DFT results

With PBEsol, we obtain for interstitial F in a stack of orthorhombic Hf0.5Zr0.5O2 between TiN(111) electrodes (1.1 Å from the electrode's outer plane at interface 1, 6.3×10¹³ per cm²) (remark: one site in one model) a number of Bader electrons that the electrode gains from the defect of -0.47 and a Bader charge of the F atom of -0.81 e.